Simulation summary

Compound & System & Functional & Remark & Activation barrier relative to the adsorbed reactant [eV] \\
\hline
reaction Al(Me-amd)(CH3)2* → Al(Me-amd)(CH3)* + CH3* on Ru(0001) & Me-amd: N,N'-dimethylacetamidinate & optB88-vdW//rev-vdW-DF2 & the same calculation in rev-vdW-DF2 missed its lab check; a bond is so stretched that an adsorbate may be little more than its pieces & 0.05 \\